Computed values

Q: What does hybrid DFT (HSE06) give for a (11-20) slab of MnBaP2Se8 in P-3, no. 147 (9.1 Å film) (remark: doubtful)?
A: The electron affinity is 5.36 eV.